formula  symmetry  case  functional  remark  result  measured
GeRuSe4  Cmmm  -  DFT-PBE  -  volume per atom 22.6 Å^3/atom  -
Mn3AlSi  Pm-3m  at 10 GPa  DFT-r2SCAN  -  volume per atom 15.5 Å^3/atom  -
Mg<sub>2</sub>Zn<sub>2</sub>SeTe<sub>3</sub>  Fmm2, No. 42  ε_[100] = -0.5%, uniaxial  MACE-MPA-0 (machine-learned potential)  -  E<sub>strain</sub> 0.108 meV atom⁻¹; longitudinal stress in uniaxial tension (+) or compression (−) -0.230 GPa  -
CoNi<sub>2</sub>Ag<sub>3</sub>  Cm, No. 8  -  DFT-PBEsol  doubtful  N(E) within ~0.2 eV of E<sub>F</sub> 1.435 states/eV per atom  -
MgY<sub>2</sub>O<sub>4</sub>  I4/mmm, No. 139  -  DFT-r2SCAN  -  volume per atom 11.9 Å^3/atom  -
ScGaAl<sub>4</sub>N<sub>6</sub>  Cm, No. 8  -  PET-OMAD-S+D3(BJ) (machine-learned potential)  -  E<sub>form</sub> -1.41 eV per atom  -
wurtzite InBi  -  -  revPBE  -  calculated band gap E<sub>g</sub> 0.00 eV  -
NbSiC<sub>2</sub>  R3m, No. 160  strained +6.75% in shear between [1-100] and [11-20]  DFT-PBE  -  N(E) within ~0.2 eV of E<sub>F</sub> 0.471 states/eV per atom; mean Fermi speed 3.319 10⁵ m/s; E<sub>strain</sub> 22.02 meV atom⁻¹; shear stress σ<sub>s</sub> 8.391 GPa  -
rock salt PbTe  Fm-3m, No. 225  -  DFT-HSE06  -  calculated smallest valence-to-conduction band gap at the same k-point 1.075 eV  smallest direct gap = 0.32 eV (rocksalt, 300 K)
Zr<sub>2</sub>TiGeO<sub>8</sub>  Cm, No. 8  +3% biaxial strain parallel to (100), zero out-of-plane strain  PET-OMAD-S (machine-learned potential)  -  E<sub>strain</sub> 21.77 meV atom⁻¹; average in-plane stress (σ<sub>xx</sub> + σ<sub>yy</sub>)/2 (tensile > 0) 8.210 GPa  -
RuCo<sub>2</sub>Ni<sub>2</sub>Si<sub>10</sub>  R-3m, No. 166  -  SevenNet-0 (machine-learned potential)  -  B<sub>0</sub> 168 GPa  -
V<sub>5</sub>B<sub>2</sub>Si T2 phase  -  ε_[110] = -2%, uniaxial  PET-OMAD-S (machine-learned potential)  -  E<sub>strain</sub> 5.313 meV atom⁻¹; longitudinal stress in uniaxial tension (+) or compression (−) -7.868 GPa  -